monoclinic TiHf2S5Se in Cm | HSE06+D3 | average Hf-site bond length (6 nearest neighbors) 2.533 Å
monoclinic Sn2HfS4Se2 in C2/m | r2SCAN+D3(BJ) | average Hf-site bond length (6 nearest neighbors) 2.634 Å